First-principles data

formula, space group, method, remark, result
titanium cobalt germanide TiCoGe, "P6̄2m, #189", r²SCAN, -, largest atomic moment 1.17 μB; magnetisation 0.00 T; size of the spin polarisation at Fermi level 0.00 %; lead of parallel spins over the best other order -81 meV per magnetic atom
platinum tungsten selenide Pt₁₅WSe₁₆, "Fmm2, #42", r²SCAN, -, largest atomic moment 1.99 μB; magnetisation 0.00 T; lead of parallel spins over the best other order -12 meV per magnetic atom
RbGdHgS3, Cmcm, r2SCAN+rVV10, -, largest atomic moment 6.96 μB; magnetisation 0.00 T; lead of parallel spins over the best other order -1 meV per magnetic atom
NaGdF4, P1, r²SCAN, the magnetic order is undecided, largest atomic moment 6.89 μB; magnetisation 1.09 T; lead of parallel spins over the best other order 0.0 meV per magnetic atom
potassium uranium oxide KU₂O₆, "Fm3̄m, #225", r²SCAN, the magnetic order is undecided, largest atomic moment 0.90 μB; magnetisation 0.08 T; lead of parallel spins over the best other order 0.0 meV per magnetic atom
cubic UNi₂Sn, -, r²SCAN, -, largest atomic moment 1.92 μB; magnetisation 0.00 T; size of the spin polarisation at Fermi level 0.00 %; lead of parallel spins over the best other order -44 meV per magnetic atom
B8 F32 Ga7 Re1, "P1, #1", r²SCAN, the magnetic order is undecided, largest atomic moment 3.77 μB; magnetisation 0.10 T; lead of parallel spins over the best other order 0.0 meV per magnetic atom
Ca2PtIrO6, P21/c, r²SCAN, -, largest atomic moment 0.44 μB; magnetisation 0.00 T; lead of parallel spins over the best other order -8 meV per magnetic atom